Computed values

FeCo6Ga5 (Cmmm); PET-OMat-S (machine-learned potential) (remark: without LO-TO splitting); top zone-centre optical mode 267 cm⁻¹
tetragonal YZr2Zn (P4mm); PET-OMat-S (machine-learned potential) (remark: without LO-TO splitting); top zone-centre optical mode 162 cm⁻¹